DFT results

Cs₂AgVS₄ (space group Fddd) | r2SCAN+rVV10 | ρ: 3.78 g/cm3 | energy relative to competing phases: -37 meV atom⁻¹ | atomization energy per atom: 3.90 eV per atom
YSc₃O₆ (space group P2₁/m) | r2SCAN+rVV10 | ρ: 4.65 g/cm3 | energy relative to competing phases: 29 meV atom⁻¹ | atomization energy per atom: 7.30 eV per atom
Sn₅O₆ (space group P2₁/c) | r2SCAN+rVV10 | ρ: 6.02 g/cm3 | energy relative to competing phases: 34 meV atom⁻¹ | atomization energy per atom: 4.65 eV per atom
CaAl₂As₂O₇ (space group R3̄c) | r²SCAN | ρ: 3.44 g/cm3 | energy relative to competing phases: 5 meV atom⁻¹ | atomization energy per atom: 5.42 eV per atom
NiAsSe (space group P2₁3) | r²SCAN | ρ: 7.08 g/cm3 | energy relative to competing phases: -12 meV atom⁻¹ | atomization energy per atom: 3.66 eV per atom | density of states at the Fermi level: 0.52 per eV per atom [experimental value: NiAsSe (jolliffeite, Pa-3): density = 7.1 g/cm³ (calculated from X-ray cell)]
ordered Mg₀.₅Cd₀.₅Se₀.₅S₀.₅ (space group Pna2₁) | r²SCAN | ρ: 4.00 g/cm3 | energy relative to competing phases: 48 meV atom⁻¹ | atomization energy per atom: 3.24 eV per atom
Pb₂₅Ti₇O₄₀ (space group P1), non-spin-polarized | r2SCANh | ρ: 7.79 g/cm3
ErCoGe (space group Pnma) | r²SCAN | ρ: 9.62 g/cm3 | energy relative to competing phases: -1 meV atom⁻¹ | density of states at the Fermi level: 0.39 per eV per atom
ZrMoN (space group P4/nmm) | r²SCAN | ρ: 8.26 g/cm3 | energy relative to competing phases: 26 meV atom⁻¹ | density of states at the Fermi level: 0.39 per eV per atom
ScRu2 (space group P63/mmc) | r2SCAN+rVV10 | ρ: 8.55 g/cm3 | energy relative to competing phases: -20 meV atom⁻¹ | atomization energy per atom: 6.25 eV per atom | density of states at the Fermi level: 1.00 per eV per atom
K₄ThO₄ (space group P4̄2₁c) | r2SCAN+rVV10 | ρ: 4.13 g/cm3 | energy relative to competing phases: 124 meV atom⁻¹ | atomization energy per atom: 4.55 eV per atom
ordered Hg₀.₅Zn₀.₅S (space group R3m) | r²SCAN | ρ: 6.06 g/cm3 | energy relative to competing phases: 53 meV atom⁻¹ | atomization energy per atom: 2.52 eV per atom
LiY₃Ga₂ (space group P3̄m1) | r²SCAN | ρ: 4.92 g/cm3 | energy relative to competing phases: 55 meV atom⁻¹ | atomization energy per atom: 3.76 eV per atom | density of states at the Fermi level: 0.57 per eV per atom
Sc2Ni3Ge5 (space group Ibam) | r²SCAN | ρ: 6.79 g/cm3 | energy relative to competing phases: 64 meV atom⁻¹ | atomization energy per atom: 4.65 eV per atom | density of states at the Fermi level: 0.26 per eV per atom
Li₂NiIn₈ (space group P4/mmm) | r²SCAN | ρ: 6.85 g/cm3 | energy relative to competing phases: 9 meV atom⁻¹ | atomization energy per atom: 2.65 eV per atom | density of states at the Fermi level: 0.33 per eV per atom
CaB₂C₆ (space group Cmmm) | r²SCAN | ρ: 2.15 g/cm3 | energy relative to competing phases: 26 meV atom⁻¹ | atomization energy per atom: 6.91 eV per atom | density of states at the Fermi level: 0.00 per eV per atom
Ca₄Cu₃Si (space group Pmm2) | r²SCAN | ρ: 3.28 g/cm3 | energy relative to competing phases: 46 meV atom⁻¹ | atomization energy per atom: 3.31 eV per atom | density of states at the Fermi level: 0.50 per eV per atom
PrHgTl (space group P6̄2m) | r²SCAN | ρ: 10.97 g/cm3 | energy relative to competing phases: 67 meV atom⁻¹ | density of states at the Fermi level: 0.40 per eV per atom
Ca₃Al₃N₅ (space group P1̄) | r2SCAN+rVV10 | ρ: 3.13 g/cm3 | energy relative to competing phases: -5 meV atom⁻¹ | atomization energy per atom: 5.26 eV per atom
Sc₃ZrON₃ (space group I4̄3m), non-spin-polarized | r²SCAN | ρ: 5.16 g/cm3 | atomization energy per atom: 6.75 eV per atom | density of states at the Fermi level: 0.191 per eV per atom
Pt₅B₂ (space group C2/c) | r²SCAN | ρ: 18.25 g/cm3 | energy relative to competing phases: 72 meV atom⁻¹ | atomization energy per atom: 6.01 eV per atom | density of states at the Fermi level: 0.31 per eV per atom
CaRh (space group Cmcm) | r²SCAN | ρ: 5.78 g/cm3 | energy relative to competing phases: 48 meV atom⁻¹ | atomization energy per atom: 4.11 eV per atom | density of states at the Fermi level: 0.47 per eV per atom
Y₃GaC (space group Pm3̄m) | r2SCAN+rVV10 | ρ: 5.10 g/cm3 | energy relative to competing phases: 9 meV atom⁻¹ | atomization energy per atom: 5.37 eV per atom | density of states at the Fermi level: 0.07 per eV per atom
Sr₃MnTi₂O₉ (space group P3̄m1) | r²SCAN | ρ: 5.34 g/cm3 | energy relative to competing phases: -1 meV atom⁻¹ | atomization energy per atom: 6.09 eV per atom
Tc3CoRu9 (space group Pm) | r²SCAN | ρ: 11.73 g/cm3 | energy relative to competing phases: 215 meV atom⁻¹ | atomization energy per atom: 6.02 eV per atom | density of states at the Fermi level: 0.86 per eV per atom
ordered Bi₂Te₀.₅S₂.₅ (space group C2/m) | r2SCAN+rVV10 | ρ: 6.31 g/cm3 | energy relative to competing phases: 134 meV atom⁻¹ | atomization energy per atom: 3.10 eV per atom
ZnGa(HPO₄)(PO₄)·2H₂O (space group P2₁), non-spin-polarized | r2SCAN+rVV10 | ρ: 3.26 g/cm3 | atomization energy per atom: 4.55 eV per atom
LiN₂ (space group P6₃/mmc) | r2SCAN+rVV10 | ρ: 2.04 g/cm3 | energy relative to competing phases: -32 meV atom⁻¹ | atomization energy per atom: 4.07 eV per atom | density of states at the Fermi level: 0.28 per eV per atom
Ac₄GeTe₃ (space group Cmmm) | r²SCAN | ρ: 7.57 g/cm3 | energy relative to competing phases: 3 meV atom⁻¹ | atomization energy per atom: 4.75 eV per atom | density of states at the Fermi level: 0.41 per eV per atom
FeO (space group C2/c) | r2SCAN+U | ρ: 5.79 g/cm3 | energy relative to competing phases: 10 meV atom⁻¹ [experimental value: FeO (Fm-3m): density = 5.99 g/cm³]
SrIn₂Bi₂ (space group P6₃/mmc) | r²SCAN | ρ: 6.74 g/cm3 | energy relative to competing phases: -20 meV atom⁻¹ | atomization energy per atom: 2.73 eV per atom | density of states at the Fermi level: 0.03 per eV per atom
Ti₂Zn₂Al (space group I4/mmm) | r²SCAN | ρ: 5.51 g/cm3 | energy relative to competing phases: 34 meV atom⁻¹ | atomization energy per atom: 3.50 eV per atom | density of states at the Fermi level: 0.40 per eV per atom